{"compound": "the gas-phase dissociative electron attachment e⁻ + c-C4H6F2 → C4H5F2⁻ (SMILES FC1(F)[CH]CC1) + H", "system": "parent molecule: 1,1-difluorocyclobutane", "method": "B2GP-PLYP-D3(BJ)//ωB97X-D3(BJ)", "remark": "not checked against measurements", "reaction threshold energy from thermochemistry at 0 K [eV]": 3.19}
{"compound": "gas-phase dissociative electron attachment e⁻ + TiCl3(OMe) → TiCl3⁻ + OCH3", "method": "ωB97M-V//ωB97X-D3(BJ)", "remark": "not checked against measurements; unsure, as CCSD(T) disagrees", "reaction threshold energy from thermochemistry at 0 K [eV]": 1.63}
{"compound": "gas-phase NH3⁺ formation via e⁻ + BF(NH3) → BF + NH3⁺ + 2e⁻", "method": "r2SCAN-D4//ωB97X-D3(BJ)", "remark": "not checked against measurements", "reaction threshold energy from thermochemistry at 0 K [eV]": 10.01}
{"compound": "gas-phase dissociative ionization e⁻ + GaF3(PMe3) → GaF3⁺ + PMe3 + 2 e⁻", "method": "r2SCAN-D4//ωB97X-D3(BJ)", "remark": "not checked against measurements", "reaction threshold energy from thermochemistry at 0 K [eV]": 15.25}